DFT results

Task: estimate the PET-OMat-S (machine-learned potential) result for BaFe2PAs (I4mm).
Answer: incompressibility 77 GPa